* Sn3S5Se [P31m], +1.5% biaxial strain in the (0001) plane: r²SCAN+D3(BJ) lattice constant a 6.480 angstrom, length of lattice vector c 5.942 angstrom, volumetric mass density 4.576 g cm⁻³, mean NN distance 2.592 angstrom, shortest Sn–neighbor distance in the first coordination shell 2.577 angstrom, distance from Sn to its farthest first-shell neighbor 2.697 angstrom
* Al3GaAsP2Sb [Amm2]: GFN1-xTB (tight binding) shear modulus (VRH average) 28.02 GPa, aggregate Young's modulus Y (VRH) 74.06 GPa, maximum phonon frequency at Γ (simulation cell) 405.3 cm⁻¹, GaAl3As3Sb–GaAl3P3Sb mixing energy (Amm2 endmembers as reference) -15.16 meV per atom, isotropic Poisson ratio (VRH) 0.322, empirically predicted hardness H_V 4.231 GPa
* BiGaMg2O6 [R3]: PBEsol atomic volume 11.0 Å³/atom
* CoTi6Se2 [P-62m]: MACE-MPA-0 (machine-learned potential) shear modulus (VRH average) 55.57 GPa, aggregate Young's modulus Y (VRH) 146.3 GPa, elastic modulus C11 192.0 GPa, elastic modulus C12 104.1 GPa, elastic modulus C13 99.29 GPa, elastic modulus C33 204.9 GPa
* TaWGe2Si2 [Cmmm]: PBEsol calculated bandgap energy 0.00 eV
* AuNiTi2 [P4mm], +2.4% biaxial strain parallel to (100), zero out-of-plane strain: MACE-MPA-0 (machine-learned potential) energy relative to the unstrained structure 15.78 meV per atom, average in-plane normal stress (+ tensile, − compressive) 6.466 GPa
* SnGa3CN3 [Pm]: AM05 hole effective mass (harmonic mean over directions) 0.359 m_0
* BaNbAuAs2 [I-4m2]: PBEsol (remark: without LO-TO splitting) top zone-centre optical mode 239 cm⁻¹
* 2H-WSe2, (0001) biaxial strain, ε = +3%: optB88-vdW energy relative to the unstrained structure 24.29 meV per atom, average in-plane normal stress (+ tensile, − compressive) 5.772 GPa
* Ga3PAs2 [P3m1], under uniaxial strain of +0.5% in the [0001] direction: MS2 atomic volume 22.3 Å³/atom
* Mg2SiTe2Se2 [Fmm2]: vdW-DF B_0 24 GPa
* Al2Ag3TaTi4 [P4mm]: PBEsol minimum optical phonon frequency ω_min at the Γ point (imaginary modes negative) 52.10 cm⁻¹, basal-plane ρ_e-ph at 300 K 29.14 micro-ohm cm, ρ_c (phonon-limited, 300 K) 126.2 micro-ohm cm, λ_e-ph 0.536, electron mean free path at 300 K 2.842 nm